Computed values

formula  symmetry  system  theory  result  observed
hexagonal HfN (hafnium(III) nitride)  P6_3mc  -  TPSS  density of states within about 0.2 eV of the Fermi level 0.694 states/eV per atom; mean Fermi velocity 4.120 10⁵ m/s  -
orthorhombic Sr2Lu2Mn4O11  Cmmm  -  PBE+U  net moment 0.84 μB/atom  -
ScGaN2  P4/mmm  +1% biaxial strain in the (100) plane  DFT (PBEsol)  volume 10.6 Å³/atom  -
rhombohedral barium titanium oxide  -  -  GW (G0W0@LDA)  calculated smallest direct gap 4.787 eV  BaTiO3 (tetragonal, P4mm): smallest direct gap 3.13 eV (single crystal, 298 K, from k^2 extrapolation, optical absorption edge)
Mo  I4/mmm  -  LAK  density of states within about 0.4 eV of the Fermi level 0.761 states/eV per atom  -
rhombohedral AuBiAsBr  R3m  uniaxial strain ∥ [1-100]: +1.6%  DFT (LDA)  density of states within about 0.2 eV of the Fermi level 0.117 states/eV per atom  -
KLaZr2O6  I-42m  -2.4% biaxial strain in the (001) plane  DFT (r2SCAN)  lattice constant a 5.608 Å; lattice constant c 8.564 Å; density 5.627 g/cm³; mean distance to the nearest neighbour 2.184 Å; shortest distance from K to its first shell of neighbours 2.774 Å; longest distance from K to its first shell of neighbours 3.528 Å  -
orthorhombic MgSn2O5  Cmcm  external pressure of 5 GPa  MACE-MPA-0 (machine-learned potential)  volume 12.9 Å³/atom  -